{"formula": "KS₃Cl", "sg": "R3m", "xc": "MACE-MPA-0 (machine-learned potential)", "formation energy [eV per atom]": -0.31}